First-principles data

When hexagonal Hf7Ni3 in P63mc is calculated with r2SCAN, the ratio of the second-greatest to the greatest of the three principal plasma energies is 1, the share of sunlight that a flat surface absorbs is 42 %, the transmittance of daylight through a film 10 nm thick is 23 %, the plasmonic quality −ε1/ε2 at 300 nm is 0.09, the reflectance at 300 nm is 46 % and the contrast of the reflectance between polarisations at 300 nm is 2 points.
When tetragonal Zr3Nb2Zn in P4mm is calculated with r2SCAN, the magnetic moment is 0.00 μB/atom.
When the (130) surface of PrRe4B4 in P42/n is calculated with r2SCAN, the work function is 4.31 eV.
When orthorhombic MgZr3O in Cmcm is calculated with r2SCAN, the formation energy is -1.13 eV/atom.
When hexagonal LiBaSb in P63/mmc is calculated with HSE06, the calculated least direct gap is 1.45 eV.
We ran r2SCAN on IrAl4 in Cmmm and found that its root-mean-square Fermi velocity is 7.31 10⁵ m/s, its plasma frequency along a is 5.97 eV, its plasma frequency along b is 2.79 eV and its plasma frequency along c is 4.06 eV.
We ran r2SCAN+rVV10 on Zn9Ga4Te11 in Pmm2 and found that its bulk modulus is 50 GPa.
We ran r2SCAN on orthorhombic NiSi in Pmmn and found that its density is 6.37 g/cm³, its cohesive energy is 5.07 eV/atom and its states at Fermi level is 0.252 per eV per atom. When NiSi (B31 (MnP type), Pnma) is measured, the density is 5.86 g/cm³.
We ran r2SCAN on monoclinic NdCoC2 in Cc (remark: 4f moments left out; the magnetic order is undecided) and found that its largest atomic moment is 0.29 μB, its magnetisation is 0.00 T, its size of the spin polarisation at Fermi level is 0.00 % and its lead of parallel spins over the best other order is -3 meV per magnetic atom.
We ran r2SCAN on tetragonal CsZnAlAs2 in I-4m2 and found that its shear modulus is 23 GPa and its Young's modulus is 57 GPa.
We ran r2SCAN on orthorhombic CsGaOF2(010) in Pbcm and found that its surface energy is 0.17 J/m2.
When rhombohedral LiPbZrVO6 in R3 is calculated with HSE06, the calculated band gap is 2.68 eV.